Computed values

compound & symmetry & functional & occupied Sb 5p band centre relative to the VBM [eV] & number of 5s electrons per tellurium atom in filled states & occupied Te 5s band centre relative to the VBM [eV] & number of 5p electrons per tellurium atom in filled states & occupied Te 5p band centre relative to the VBM [eV] \\
\hline
LaSbTe & Pnma & r2SCAN+rVV10 & -2.59 & 1.7 & -10.96 & 4.4 & -2.52 \\